H-covered diamond(111), neutral Al atom on C's site, 0.88 nm² cell | RPBE//r2SCAN+rVV10 (remark: r2SCAN+rVV10 missed its lab check) | E_seg(8→1) (negative = favourable): -3.24 eV | segregation energy E(L2) − E(L8): -1.46 eV | layer-8-to-layer-3 segregation energy, negative if favored: -0.98 eV | E_seg(8→4) (negative = favourable): -0.10 eV | segregation energy from the eighth atomic layer to the top atomic layer, with that site's H gone to the gas as ½ H2 (negative if favourable): -1.34 eV